DFT results

We ran DD-PBE0 on HSE06 geometries on a zinc-vacancy complex (Vac(Si)–Zn(Si)) in Si (elemental silicon) (charge -1, spin 1/2, about Cs symmetry, nucleus: Si with 3 Si at 2.36 to 2.39 Å and 1 Zn at 2.78 Å, with the most spin) (remark: the isotropic part lacks core polarization) and found that its isotropic ²⁹Si hyperfine coupling a is -239 MHz and its axial ²⁹Si hyperfine coupling b (A∥ = a + 2b) is -19.9 MHz.